Simulation summary

InPt2Sc in P4/mmm, tetragonal / optB88-vdW / cell volume per atom: 18 A^3/atom
CrIn3Ni2O6 in C2/m, monoclinic / DFT-PBEsol / E_form: -1.1 eV/atom
ordered NbSe1.5Te0.5 in P-6m2, hexagonal / DFT (LDA) (remark: doubtful: it includes the strain energy of another functional's geometry) / E_form: -0.8 eV/atom
AgAlCu2O4 in I-42m, tetragonal / rVV10 (remark: doubtful: it includes the strain energy of another functional's geometry) / E_form: -1.3 eV/atom
BeS2Zn in Pmc21, orthorhombic / DFT-PBEsol (remark: without LO-TO splitting) / highest Γ-point phonon frequency: 584 cm-1
CrB-type niobium monoboride / optB86b-vdW / electronic DOS in a window of about ±0.2 eV centered on the Fermi energy: 0.238 states/eV per atom / mean Fermi velocity ⟨v_F⟩: 5.948 10⁵ m/s
AlIrTa in P-62m, hexagonal / SevenNet-0 (machine-learned potential) / minimum optical phonon frequency ω_min at the Γ point (imaginary modes negative): 54.52 cm-1
CrN2RuTa2 in P4mm, tetragonal / r²SCAN+rVV10 / electronic DOS in a window of about ±0.4 eV centered on the Fermi energy: 0.675 states/eV per atom / mixing enthalpy with respect to P4/nmm TaCrN and P4/nmm TaRuN: 17.41 meV per atom
Pb2CdO2I2 in C2/m / DFT (LDA) / bulk modulus: 35 GPa
Cs2PbCl2At2 in I4/mmm, +2% uniaxial strain along [110], other dimensions held / DFT (r2SCAN) / total (electronic + ionic) dielectric constant: 12
Au8SnSi in P-42m / DFT (r2SCAN) / D_calc: 14.52 g/cm3 / mean NN distance: 2.531 Å / cell length a: 5.989 Å / c-axis lattice parameter: 5.493 Å / mean nearest-neighbour (NN) distance of silicon for a coordination number of 8: 2.513 Å / mean nearest-neighbour (NN) distance of tin for a coordination number of 8: 2.723 Å
IrPdO4 in Cmmm, +0.75% biaxial strain in the (001) plane / hybrid DFT (HSE06) / magnetic moment per atom: 0.2 μB/atom